DFT results

According to ωB97M-V//ωB97X-D3(BJ), gaseous ZrCl(OH) (name: chloro(hydroxo)zirconium) (remark: a ground state's spin is unsure) has a ΔE<sub>relax</sub> (anion, neutral geometry → anion geometry) of -0.11 eV.
At the optB88-vdW//rev-vdW-DF2 level, the reaction Ir(EtCp)(cod)* + H* → Ir(cod)* + EtCpH* on Ir(111) (EtCpH: 1-ethylcyclopentadiene, cod: 1,5-cyclooctadiene) (remark: the same calculation in rev-vdW-DF2 missed its lab check; the path may rise further; only an estimate, as no saddle converged) shows an energy barrier measured from the isolated adsorbed reactants of 0.89 eV.
According to optB88-vdW//PBE0-D3(BJ), the gas-phase reaction AlH2(CH2CHCH2) → AlH + CH3CHCH2 (remark: the same calculation in ωB97M-V missed its lab check on main-group barriers; the saddle lies below the separated products) has a single-step activation enthalpy at 298 K of 104.4 kJ mol⁻¹.
According to scalar-relativistic PBE0, a neutral H atom interacting with a neutral In atom in vacuum (lowest-lying state found, unrestricted orbitals) (remark: unlike r2SCAN's) has a net number of unpaired electrons at 0.8 Å of 0.00.
According to rev-vdW-DF2, graphene-supported Sn_3 cluster (lowest total energy among the structures sampled, no cluster-surface reaction) (remark: the same calculation in r2SCAN+rVV10 missed its lab check; the program warned about an electronic state) has an average binding energy per atom of the supported cluster, free-atom reference (positive = bound) of 2.04 eV.
According to r2SCAN meta-GGA, Y migration by the vacancy mechanism in NiSi [Pnma] (on Ni's site, paired with a vacancy of Ni, axes b < a < c) has a Bader charge on Y in the most stable configuration of 1.60 e, a local magnetic moment on Y in the most stable configuration of 0.0 Bohr magnetons, a ΔV<sub>rel</sub> (ground state) of 13.0 Å3, a nearest yttrium-nickel separation in the lowest-energy state of 2.58 Å and a nearest yttrium-silicon separation in the lowest-energy state of 2.70 Å.
At the transition-state theory on rev-vdW-DF2//r2SCAN+rVV10 level, H2O adsorbed on a full inhibitor layer of (diethylamino)trimethylsilane (bound by SiMe3(NEt2) + H* → SiC3H9* + C4H11N; 2.5 per nm²) on a-HfO<sub>2</sub> with a surface OH coverage of 6.7 per nm² (in-plane cell area 1.19 nm²) (remark: r2SCAN+rVV10 missed its lab check on layers' densities and losses; one patch of a glass that a learned potential made) shows an activation energy of non-dissociative desorption at 250 °C (Arrhenius) of 0.68 eV, a log10 of the molecular desorption rate constant in s⁻¹ at 150 °C of 7.8, a log10 of the molecular desorption rate constant in s⁻¹ at 250 °C of 9.4, a log10 of the molecular desorption rate constant in s⁻¹ at 350 °C of 10.4 and a log10 of the molecular desorption rate constant in s⁻¹ at 450 °C of 11.1.
Experiment gives Ni3C (hexagonal, R-3c) a formation enthalpy of 36 kJ/mol (298 K). According to RPBE//rev-vdW-DF2, rhombohedral Ni<sub>3</sub>C (remark: not checked against measurements) has a ΔE<sub>f</sub> of 0.07 eV per atom.